cesium lithium bismuth oxide (CsLi₆BiO₆) (space group R3̄m, No. 166)
functional: PBE
εs: 10.1

tin disulfide (space group Fd3̄m, No. 227)
functional: r2SCAN
cell volume per atom: 23.7 Å^3/atom

MnGeSeTe (space group R3m, No. 160)
functional: PBE
remark: not the ground state
net magnetic moment μ: 1.25 μB/atom

Ag4Te3 (space group R-3m)
functional: PET-OMat-S (machine-learned potential)
formation enthalpy: -0.02 eV atom⁻¹